DFT results

Within PBEsol ΔSCF on HSE06 geometries, a Si atom (bonded to 4 Si at 2.36 to 2.64 Å; 2.1 Å from the defect's centre; 6.9 Å into the Si from the interface) at a Si vacancy (charge -2; 6.7 Å into the Si from the interface) in a stack of SiO$_{2}$/Si(110) interface (remark: atoms' shifts narrowly missed their lab check; one small model of the interface; the frozen core made Si's shifts 12% too large in test molecules) is found to have an E$_{B}$(Si 2p, with defect) − E$_{B}$(Si 2p, same atom without defect) of -0.86 eV, an initial-state contribution to the Si 2p core-level shift relative to the same atom without the defect of -0.68 eV and a Si 2p ΔBE, final-state part (with defect minus without, same atom) of -0.18 eV.